Calculated properties

## Al2InB2As5 (Cm)
DFT-r2SCAN results
mean separation ⟨d⟩ between aluminum and its 4 closest neighbors: 2.441 Å
mean separation ⟨d⟩ between indium and its 4 closest neighbors: 2.589 Å